DFT results

RPBE//rev-vdW-DF2 gives CH3OH(a) → CH3(a) + OH(a) on Ru(10-15) precovered with 8.9 × 10¹⁴ CO/cm² (1.35 nm² of surface per periodic cell) (remark: not checked against measurements; the layer rearranges into a higher form than its reference, and a lower one may exist; the search may have missed a lower arrangement of the layer) a ΔEr (each adsorbed species calculated separately) of 0.15 eV.